According to SevenNet-l3i5 (machine-learned potential), the (110) facet of Rb2OsF6 in No. 225 (12.2 Å film) has a surface energy of 0.18 J/m².
According to HSE06, the (10-10) facet of NiAuIn2 in No. 164 (3.6 Å film) (remark: doubtful: it includes the strain energy of another functional's geometry) has a surface energy of 0.86 J/m².
At the PBEsol level, the (11-20) facet of CuAlF6 in No. 148 (9.7 Å film) shows a surface energy of 0.65 J/m².
According to HSE06, the (110) facet of HfTi4C2N3 in No. 107 (8.6 Å film) (remark: doubtful: it includes the strain energy of another functional's geometry) has a surface energy of 1.46 J/m².
According to vdW-DF-cx, the (010) facet of Hf3NbCN2 in No. 44 (4.5 Å film) (remark: doubtful: it includes the strain energy of another functional's geometry) has a surface energy of 1.98 J/m².
According to PBEsol, the (11-20) facet of CaYS2 in No. 194 (7.7 Å film) has a surface energy of 1.09 J/m².
According to LDA, the (11-20) facet of Pb2SnS2Te in No. 164 (8.5 Å film) (remark: doubtful: it includes the strain energy of another functional's geometry) has a surface energy of 0.38 J/m².
At the PET-OMAD-S (machine-learned potential) level, the (0001) facet of Ti6Bi2N in No. 164 (4.8 Å film) shows a surface energy of 1.38 J/m².
According to HSE06, the (110) facet of Mn4FeAl5 in No. 123 (7.9 Å film) (remark: doubtful: it includes the strain energy of another functional's geometry) has a surface energy of 1.23 J/m².
At the HSEsol level, the (100) facet of Rb3O4F in No. 139 (10.1 Å film) (remark: doubtful: it includes the strain energy of another functional's geometry) shows a surface energy of 0.16 J/m².
According to HSE06, the (100) surface of PtSi2 in Pnnm (11.3 Å film) (remark: doubtful: it includes the strain energy of another functional's geometry) has a surface energy of 2.13 J/m².
At the PBEsol level, the (100) surface of BaSrCa2Sb2O in I4mm (9.6 Å film) shows a surface energy of 0.86 J/m².
At the PBEsol level, the (11-20) facet of MgCd3SeTe3 in No. 156 (9.0 Å film) shows a surface energy of 0.25 J/m².
According to PBEsol, the (110) facet of Sc5ZrRh4 in No. 123 (6.8 Å film) has a surface energy of 1.68 J/m².
According to r2SCAN+D3(BJ)-ATM, the (010) facet of RuPSe in No. 14 (8.9 Å film) has a surface energy of 1.47 J/m².
At the r²SCAN level, the (110) surface of Mg3Ir2Ag in P4/mmm (9.0 Å film) shows a surface energy of 1.57 J/m².